Computed values

the aqueous cleavage of the W-O bond of WO2(OH)-OWO2OH (a cluster model of WO3) by OH⁻, 6 further explicit waters, etchant at 1 mol/L, hydrolysis / LC-ωPBE-D3(BJ)/SMD//B3LYP-D4 (remark: this method missed its lab check; the change with temperature is unreliable; the metal has fewer neighbors than in many solids, so may react far more easily than its film; the metal may hold too few waters; ωB97M-V's barriers on metals are below measured ones; forms with a further bridge, which can be much lower, were left out) / log10 of the Eyring rate per bond in s⁻¹ (80 °C, 1 mol/L of etchant) 10.3
breaking of the germanium–germanium bond in Ge(GeH₃)(OH)₂-GeH₃ (a molecular model of germanium) by NH₃-assisted reaction with liquid water, 3 additional explicit H₂O, etchant at 1 mol L⁻¹, associative reaction path / ωB97M-V/C-PCM//B3LYP-D4 (remark: this method missed its lab check; the change with temperature is unreliable; ωB97M-V's barriers for Ge and SiGe are far above those from measured etch rates) / log10 of the Eyring rate per bond in s⁻¹ (80 °C, 1 mol/L of etchant) -3.4
aqueous cleavage of the Si-C bond of Si(OH)3-C2H5 (a cluster model of a low-k film, as made or after a plasma) by HF, 3 additional explicit H₂O, etchant at 1 mol L⁻¹, associative reaction path / LC-ωPBE-D3(BJ)/SMD//B3LYP-D4 (remark: this method missed its lab check; the change with temperature is unreliable) / log10 of the Eyring rate per bond in s⁻¹ (80 °C, 1 mol/L of etchant) -13.2
Si–Cl cleavage reaction of SiCl₂(OH)-Cl with HF₂⁻ in water, 3 additional explicit H₂O, etchant at 1 mol L⁻¹, associative reaction path / r2SCAN-D4/SMD//B3LYP-D4 (remark: this method missed its lab check; the change with temperature is unreliable) / log10 of the Eyring rate per bond in s⁻¹ (80 °C, 1 mol/L of etchant) 7.3
the aqueous cleavage of the Ge-N bond of Ge(OH)3-NHGe(OH)3 (a cluster model of the oxidised surface of a nitride of Ge) by H2O2 (keeping its O-O bond), 3 further explicit waters, etchant at 1 mol/L, associative path / r2SCAN-D4/SMD//B3LYP-D4 (remark: this method missed its lab check; the change with temperature is unreliable) / log10 of the Eyring rate per bond in s⁻¹ (80 °C, 1 mol/L of etchant) 6.0
Si-O bond-breaking step in wet etching of SiO₂ (modeled by the Si(OSiH₃)₂Cl-OSiH₃ cluster) by liquid water, associative route in pure H₂O, 3 explicit waters in addition to the reactants / r2SCAN-D4/SMD//B3LYP-D4 (remark: this method missed its lab check; the change with temperature is unreliable) / log10 of the Eyring rate per bond in s⁻¹ (80 °C, in pure water) 2.6 / log10 of the Eyring rate per bond in s⁻¹ (160 °C, in pure water) 2.7
ethylenediamine-mediated aqueous-phase reaction of H2O with the silicon cluster model Si(SiH₃)F₂-SiH₃ that breaks the Si–Si bond, 3 additional explicit H₂O, etchant at 1 mol L⁻¹, associative reaction path / LC-ωPBE-D3(BJ)/SMD//B3LYP-D4 (remark: this method missed its lab check; the change with temperature is unreliable) / log10 of the Eyring rate per bond in s⁻¹ (80 °C, 1 mol/L of etchant) 5.6
cleavage of the Hf-N bond by aqueous F⁻ in the Hf(OH)₃-NHHf(OH)₃ cluster model of an oxidized Hf nitride surface, 3 additional explicit water molecules, 1 M etchant, pathway in which the metal first binds the incoming group / LC-ωPBE-D3(BJ)/SMD//B3LYP-D4 (remark: this method missed its lab check; the change with temperature is unreliable; the metal has fewer neighbors than in many solids, so may react far more easily than its film; the metal may hold too few waters; ωB97M-V's barriers on metals are below measured ones; forms with a further bridge, which can be much lower, were left out) / log10 of the Eyring rate per bond in s⁻¹ (80 °C, 1 mol/L of etchant) -0.6
aqueous cleavage of the Si-H bond of Si(OH)-H on an edge of a ten-atom cage cut from silicon and capped with H, as on a (100) face (a cluster model of silicon) by HF, 3 additional explicit H₂O, etchant at 1 mol L⁻¹, associative reaction path / ωB97M-V/C-PCM//B3LYP-D4 (remark: this method missed its lab check; the change with temperature is unreliable) / log10 of the Eyring rate per bond in s⁻¹ (80 °C, 1 mol/L of etchant) 0.7
aqueous cleavage of the Si-H bond of Si(BH3⁻)(SiH3)(OH)-H (a cluster model of silicon with boron) by HF2⁻, with 3 extra water molecules treated explicitly, 1 mol L⁻¹ etchant, direct pathway involving no adduct / PBE0-D3(BJ)/SMD//B3LYP-D4 (remark: this method missed its lab check; the change with temperature is unreliable; continuum solvation is poor at so high a charge) / log10 of the Eyring rate per bond in s⁻¹ (80 °C, 1 mol/L of etchant) -3.2
aqueous cleavage of the Si-F bond of Si(OH)3-F by water (helped by NH4⁺), 3 additional explicit H₂O, etchant at 1 mol L⁻¹, associative reaction path / PBE0-D3(BJ)/SMD//B3LYP-D4 (remark: this method missed its lab check; the change with temperature is unreliable) / log10 of the Eyring rate per bond in s⁻¹ (80 °C, 1 mol/L of etchant) 0.4
breaking of the Al-O bond in a cluster model of Al₂O₃, AlF₂(H₂O)-OAl(OH)₂(H₂O), on reaction with F⁻ in the aqueous phase, 3 additional explicit water molecules, 1 M etchant, pathway in which the metal first binds the incoming group / r2SCAN-D4/SMD//B3LYP-D4 (remark: this method missed its lab check; the change with temperature is unreliable; the metal has fewer neighbors than in many solids, so may react far more easily than its film; the metal may hold too few waters; ωB97M-V's barriers on metals are below measured ones; forms with a further bridge, which can be much lower, were left out) / log10 of the Eyring rate per bond in s⁻¹ (80 °C, 1 mol/L of etchant) 7.9
silicon-germanium bond oxidation reaction between HO₂⁻(aq) and Si(OSiH₃)(GeH₃)₂-GeH₃ (cluster representation of SiGe with its native oxide on top), 3 more waters included explicitly, 1 mol dm⁻³ etchant, oxidation proceeds stepwise / LC-ωPBE-D3(BJ)/SMD//B3LYP-D4 (remark: this method missed its lab check; the change with temperature is unreliable; rough, as its top isn't a saddle; ωB97M-V's barriers for Ge and SiGe are far above those from measured etch rates) / log10 of the Eyring rate per bond in s⁻¹ (80 °C, 1 mol/L of etchant) 5.1
aqueous cleavage of the Si-N bond of Si(NHSiH3)3-NH2 (a cluster model of silicon nitride) by water (helped by NH4⁺), 3 additional explicit H₂O, etchant at 1 mol L⁻¹, associative reaction path / PBE0-D3(BJ)/SMD//B3LYP-D4 (remark: this method missed its lab check; the change with temperature is unreliable; the vibrations don't confirm a saddle; ωB97M-V's Si-N barriers are far below those from measured etch rates) / log10 of the Eyring rate per bond in s⁻¹ (80 °C, 1 mol/L of etchant) 2.7
the aqueous cleavage of the Ge-H bond of GeH(SiH3)F-H (a cluster model of SiGe) by water, 3 further explicit waters, in pure water, associative path / PBE0-D3(BJ)/SMD//B3LYP-D4 (remark: this method missed its lab check; the change with temperature is unreliable; ωB97M-V's barriers for Ge and SiGe are far above those from measured etch rates) / log10 of the Eyring rate per bond in s⁻¹ (80 °C, in pure water) -6.8 / log10 of the Eyring rate per bond in s⁻¹ (160 °C, in pure water) -4.6
the aqueous cleavage of the Si-H bond of Si(SiH3)3-H (a cluster model of silicon) by HO2⁻ (keeping its O-O bond), 3 further explicit waters, etchant at 1 mol/L, associative path / LC-ωPBE-D3(BJ)/SMD//B3LYP-D4 (remark: this method missed its lab check; the change with temperature is unreliable) / log10 of the Eyring rate per bond in s⁻¹ (80 °C, 1 mol/L of etchant) -1.7
the aqueous cleavage of the Ge-Si bond of GeHF2-SiH3 (a cluster model of SiGe) by water, 3 further explicit waters, in pure water, associative path / LC-ωPBE-D3(BJ)/SMD//B3LYP-D4 (remark: this method missed its lab check; the change with temperature is unreliable; ωB97M-V's barriers for Ge and SiGe are far above those from measured etch rates) / log10 of the Eyring rate per bond in s⁻¹ (80 °C, in pure water) -13.9 / log10 of the Eyring rate per bond in s⁻¹ (160 °C, in pure water) -10.3
the aqueous cleavage of the Si-B bond of SiH2(OH)-BH3⁻ (a cluster model of boron-doped silicon) by HF2⁻, 3 further explicit waters, etchant at 1 mol/L, direct path with no adduct / PBE0-D3(BJ)/SMD//B3LYP-D4 (remark: this method missed its lab check; the change with temperature is unreliable; continuum solvation is poor at so high a charge) / log10 of the Eyring rate per bond in s⁻¹ (80 °C, 1 mol/L of etchant) -4.5
H₃PO₄-mediated aqueous Si–N bond hydrolysis in the Si(OSiH₃)(NH₂)₂-NHSiH₃ cluster model of SiO_xN_y, 3 additional explicit H₂O, etchant at 1 mol L⁻¹, associative reaction path / ωB97M-V/C-PCM//B3LYP-D4 (remark: this method missed its lab check; the change with temperature is unreliable; probably overstates the barrier, as another protonated group would leave first; ωB97M-V's Si-N barriers are far below those from measured etch rates) / log10 of the Eyring rate per bond in s⁻¹ (80 °C, 1 mol/L of etchant) -1.3 / log10 of the Eyring rate per bond in s⁻¹ (160 °C, 1 mol/L of etchant) 1.5
the aqueous cleavage of the Si-Si bond of Si(OH)3-SiH3 (a cluster model of silicon) by acid hydrolysis with H3O⁺, 3 further explicit waters, etchant at 1 mol/L, associative path / DLPNO-CCSD(T)/CBS//B3LYP-D4 plus ωB97M-V/SMD solvation (remark: this method missed its lab check; the change with temperature is unreliable; probably too high, as the hydronium must stay beside the bond) / log10 of the Eyring rate per bond in s⁻¹ (80 °C, 1 mol/L of etchant) -11.5 / log10 of the Eyring rate per bond in s⁻¹ (160 °C, 1 mol/L of etchant) -8.9
the aqueous oxidation of the Si-H bond of SiHF2-H by peracetic acid, 3 further explicit waters, etchant at 1 mol/L, multistep oxidation / ωB97M-V/C-PCM//B3LYP-D4 (remark: this method missed its lab check; the change with temperature is unreliable) / log10 of the Eyring rate per bond in s⁻¹ (80 °C, 1 mol/L of etchant) -1.7
the aqueous cleavage of the Si-O bond of SiH(OH)2-OSiH3 (a cluster model of hydrogen silsesquioxane) by H3PO4, 3 further explicit waters, etchant at 1 mol/L, associative path / ωB97M-V/C-PCM//B3LYP-D4 (remark: this method missed its lab check; the change with temperature is unreliable) / log10 of the Eyring rate per bond in s⁻¹ (80 °C, 1 mol/L of etchant) 1.0 / log10 of the Eyring rate per bond in s⁻¹ (160 °C, 1 mol/L of etchant) 1.2
the aqueous cleavage of the Ge-Si bond of GeH(SiH3)(OH)-SiH3 (a cluster model of SiGe) by water, 3 further explicit waters, in pure water, direct path with no adduct / ωB97M-V/C-PCM//B3LYP-D4 (remark: this method missed its lab check; the change with temperature is unreliable; ωB97M-V's barriers for Ge and SiGe are far above those from measured etch rates) / log10 of the Eyring rate per bond in s⁻¹ (80 °C, in pure water) -14.3 / log10 of the Eyring rate per bond in s⁻¹ (160 °C, in pure water) -10.7
aqueous In(OH)F(H₂O)-OIn(OH)₂(H₂O) + H₃PO₄ reaction (In–O cleavage, In₂O₃ cluster model), 3 additional explicit water molecules, 1 M etchant, pathway in which the metal first binds the incoming group / ωB97M-V/C-PCM//B3LYP-D4 (remark: this method missed its lab check; the change with temperature is unreliable; the metal has fewer neighbors than in many solids, so may react far more easily than its film; the metal may hold too few waters; ωB97M-V's barriers on metals are below measured ones; forms with a further bridge, which can be much lower, were left out) / log10 of the Eyring rate per bond in s⁻¹ (80 °C, 1 mol/L of etchant) 4.3 / log10 of the Eyring rate per bond in s⁻¹ (160 °C, 1 mol/L of etchant) 5.9